1. chromium vanadium oxide CrV2O6 [C2]: r2SCAN+U shifted to the HSE06 gap refractive index at 589 nm in a direction 55° from the a axis 2.25, n (λ = 589 nm, E at 34° to c) 2.36, refractive index nb at 589 nm 2.40